{"compound": "Nb₃Mg₂N₅", "space_group": "C2/m", "method": "r2SCAN meta-GGA", "volume [Å^3/atom]": 10.3}
{"compound": "BiY₂O", "space_group": "P4/nmm", "method": "r2SCAN meta-GGA", "ΔH_f [eV/atom]": -2.13}
{"compound": "Ti₁₃Sc₈C₁₉ (12-32)", "space_group": "P-3", "method": "r2SCAN meta-GGA", "surface energy [J/m²]": 1.62}
{"compound": "Ti₂Pb₃O₇", "space_group": "Cmc2₁", "method": "HSE06+D3", "volume [Å^3/atom]": 13.3}
{"compound": "Y4Bi4PdSn7O28", "space_group": "P1", "method": "r2SCANh", "theoretical band gap in the presence of spin-orbit coupling [eV]": 2.76, "mass per unit volume [g/cm3]": 7.44, "formation energy ΔE_cp relative to the most competing phases [meV atom⁻¹]": 14}
{"compound": "Co₁₂Cr₂La₂Si₃", "space_group": "R-3m", "method": "r2SCAN meta-GGA", "maximum magnetic moment on an individual atom [Bohr magnetons]": 1.60, "volume magnetization μ_0M [T]": 0.76, "absolute DOS spin polarization at E_F [%]": 42}
{"compound": "RbNaO", "space_group": "P4/nmm", "method": "r2SCAN meta-GGA", "mass per unit volume [g/cm3]": 3.88, "formation energy ΔE_cp relative to the most competing phases [meV atom⁻¹]": -6, "cohesive energy (E_coh) [eV/atom]": 2.77}
{"compound": "ordered Mg₀.₂Cd₀.₈Te (001)", "space_group": "I-4m2", "method": "r2SCAN+rVV10", "surface energy [J/m²]": 0.45}